Computed values

Crystal	System	Theory	Remark	Result
interstitial N segregated to the tetragonal WSi2(110)/TiN(111) interface with Ti termination of the TiN	1 solute per 0.71 nm², 4:9 surface unit cell match, twist angle 0.2°, TiN strain 1.2% and 0.4%	r²SCAN	this method missed its lab check; an idealized interface, with no sites tried inside the TiN; the conductor would break within itself first	change in ideal work of separation per segregant atom, Rice-Wang thermodynamic model, segregant on the WSi2 fracture surface (negative if embrittling) -0.79 eV; solute-induced change in the work of separation per unit area, with the solute left on the WSi2 fracture surface -0.18 J m⁻²
Al at the Σ5 (001) twist grain boundary in bcc Mo	one solute atom per 0.99 nm²	r²SCAN	only its sign was checked against measurements	ΔW_sep per solute atom (Rice-Wang), solute at the most stable site of either fracture surface, negative for embrittlement -0.81 eV; areal change in separation energy caused by the solute, for the most favorable site on either fracture surface -0.13 J m⁻²
interstitial O at the Σ9 (221)[1-10] STGB in RuAl (CsCl type)	1 solute atom per 0.80 nm²	r²SCAN	not checked against measurements	change in ideal work of separation per segregant atom, Rice-Wang thermodynamic model, segregant remaining at its as-fractured site (negative if embrittling) -0.58 eV; solute-induced change in work of separation, without solute migration to a more stable surface site -0.12 J m⁻²; ΔE_FS, interstitial solute from bulk RuAl to the cleaved surface, solute not relocated after cleavage (negative if bound) -1.87 eV
chlorine impurity at the CSL Σ3 (111)[1-10] symmetric tilt boundary in face-centred cubic rhodium	1 solute atom per 0.75 nm²	RPBE	only its sign in r2SCAN was checked against measurements	change in ideal work of separation per segregant atom, Rice-Wang thermodynamic model, segregant remaining at its as-fractured site (negative if embrittling) -3.59 eV